We ran r²SCAN on r²SCAN+rVV10 geometries on 2H-MoS2 (P63/mmc) with Ru on 4.17% of the Mo sites (7.7×10²⁰ cm⁻³) (bulk layered crystal, periodic array of neutral dopants, at the undoped r2SCAN+rVV10 lattice, site symmetry mm2, no spin-orbit coupling) (remark: not checked against measurements; another form is close in energy, and other methods may prefer it) and found that its E_K − E$_c$ in the undoped host is 0.065 eV and its change upon doping in the energy offset of the K conduction valley from the CBM is -0.024 eV.